Calculated properties

Q: What does vdW-DF-cx give for tetragonal Li2HI (space group P4/mmm, No. 123) (remark: doubtful: the cell and its end members may not have kept one structure)?
A: The E_mix (ref. LiH and LiI, both Fm-3m) is 312.8 meV per atom.